Calculated properties

Formula & Method & Remark & Result \\
\hline
hexagonal ZrB$_{2}$ (10$\bar{1}$1) on top of X$_{1}$-La$_{2}$SiO$_{5}$ (010) & r²SCAN+rVV10 with HSE06 band edges & this method failed a lab check: a barrier's change between two metals on one substrate & electron barrier 2.07 eV; hole barrier 4.18 eV \\
In0.75Al0.25As/Al0.6875Ga0.3125As0.8125Sb0.1875 on InP(110) & HSE06 + spin-orbit coupling & - & electron barrier from the first layer into the second 0.549 eV; hole barrier from the first layer into the second 0.026 eV; theoretical first layer's gap 0.900 eV; theoretical second layer's gap 1.476 eV \\